Computed values

With PBEsol, we obtain for Ga3As2Sb (P3m1) a cell volume per atom of 24.6 Å³/atom.